Calculated properties

GFN1-xTB (tight binding) run on NaAg4Cl5 [I4/mmm], -0.75% uniaxial strain along [001] (remark: without LO-TO splitting) finished: highest optical phonon frequency at Γ = 236 cm⁻¹
r2SCAN run on Pb₂CaSnTe₄ [P2/m, No. 10] (remark: without LO-TO splitting) finished: highest optical phonon frequency at Γ = 167 cm⁻¹
PBEsol run on Na2Be2PAs [P-6m2] finished: ΔHf = -0.40 eV per atom
r2SCAN+SOC run on CdTiN₂ [R-3m, No. 166] finished: mean atomic volume = 11.3 Å³/atom